DFT results

RPBE//rev-vdW-DF2 run on *CH2CHCHC → *CHCHCHC + *H over Ir(100) finished: activation barrier from the adsorbed reactant = 0.29 eV
RPBE//rev-vdW-DF2 run on the reaction Ti(N(CH3)2)2Cl2* → Ti(CH3NCH2)(N(CH3)2)Cl2* + H* on Si-terminated C54-TiSi2(111) precovered with 17.6 Ti per nm², 1.36 nm² cell (remark: the program warned about an electronic state; an adsorbed state may be short-lived; it may split as it lands) finished: activation barrier from the adsorbed reactant = 0.73 eV
optB88-vdW//rev-vdW-DF2 run on surface reaction AlF(ads) → Al(ads) + F(ads) on Rh(100) (remark: the same calculation in rev-vdW-DF2 missed its lab check) finished: activation barrier from the adsorbed reactant = 2.06 eV, energy of the transition state relative to the gas-phase reactant = -1.49 eV
RPBE//rev-vdW-DF2 run on CH3OH* → CH3* + OH* on Co/Si-terminated CoSi2(110) finished: activation barrier from the adsorbed reactant = 1.19 eV, energy of the transition state relative to the gas-phase reactant = 1.01 eV
r2SCAN+rVV10//rev-vdW-DF2 run on the reaction cyclo[C(CHCH2)CHCHCHCH]* → cyclo[C(CHCH)CHCHCHCH]* + H* on Al/Ru-terminated RuAl(110) (remark: the same calculation in rev-vdW-DF2 missed its lab check; the slab's lower magnetic state isn't used) finished: activation barrier from the adsorbed reactant = 0.25 eV
rev-vdW-DF2 run on CH3CH(a) → CH3C(a) + H(a) on HfN(100)-Hf/N (remark: this method missed its lab check) finished: activation barrier from the adsorbed reactant = 1.30 eV
optB88-vdW//rev-vdW-DF2 run on Ru–acac bond cleavage on Ru(10-15) (Ru(acac)(CO)2* → Ru(CO)2* + acac*), acac: acetylacetonate (remark: the same calculation in rev-vdW-DF2 missed its lab check; the barrier may be too low, as DFT didn't follow the whole path) finished: activation barrier from the adsorbed reactant = 0.32 eV
rev-vdW-DF2 run on dissociation of adsorbed Ni(CH2CHCH2)2 into Ni(CH2CHCH2)(CH2CCH2)* and H* on Ni-terminated δ-Ni2Si(100) (lattice parameters b < a < c) bearing 4.8 I atoms per nm², surface cell area 1.05 nm² (remark: this method missed its lab check on clean surfaces' barriers; close to its periodic image, so may depend on the cell's size; the barrier may be too high, as the path starts above the reactants' lowest state; the layer rearranges into a higher form than its reference, and a lower one may exist) finished: activation barrier from the adsorbed reactant = 1.50 eV